DFT results

1. OH⁻-induced Si–O scission of Si(OSiH3)2(NH2)-OSiH3 (SiON cluster model) in water, with 3 extra explicit water molecules and 1 M etchant, via an associative route: PBE0-D3(BJ)/SMD//B3LYP-D4 (remark: this method missed its lab check; probably overstates the barrier, as another protonated group would leave first) free energy of activation ΔG_act (25 °C, max. rise from reactants or any prior minimum, even off-path) 51.7 kJ/mol